Computed values

a collision-limit estimate on r²SCAN-D4//PBE0-D3(BJ) gives the gas-phase reaction Mo(O)Et4 → Mo(O)Et3 + Et (remark: not checked against measurements) an upper limit of log10 k∞ (k∞ in s⁻¹) at 200 °C of 7.4, an upper limit of log10 k∞ (k∞ in s⁻¹) at 300 °C of 9.8 and an upper limit of log10 k∞ (k∞ in s⁻¹) at 400 °C of 11.4.
a collision-limit estimate on r²SCAN-D4//PBE0-D3(BJ) gives the gas-phase reaction BMe2(OtBu) → BMe2 + OtBu (remark: not checked against measurements) an upper limit of log10 k∞ (k∞ in s⁻¹) at 200 °C of -38.0, an upper limit of log10 k∞ (k∞ in s⁻¹) at 300 °C of -27.9 and an upper limit of log10 k∞ (k∞ in s⁻¹) at 400 °C of -20.8.